- amorphous form of InGaZnO4, hydroxyl's O at interstitial H (charge +1): r2SCAN with a full core hole (remark: such values missed their lab check; a learned potential made the glass; some sites aren't minima in HSE06; some sites include a lasting rearrangement of the glass) shift of the centroid of the O K-edge absorption (relative to the same atom without the defect, mean over the 8 sites where it's bonded to 1 In and 1 Ga) 0.95 eV, shift of the centroid of the O K-edge absorption (relative to the same atom without the defect, mean over the 8 sites where it's bonded to 1 In, 1 Ga and 1 Zn) 0.74 eV, shift of the centroid of the O K-edge absorption (relative to the same atom without the defect, mean over the 4 sites where it's bonded to 1 In and 1 Zn) 0.73 eV, shift of the centroid of the O K-edge absorption (relative to the same atom without the defect, mean over the 11 sites where it's bonded to 1 In and 2 Zn) 0.91 eV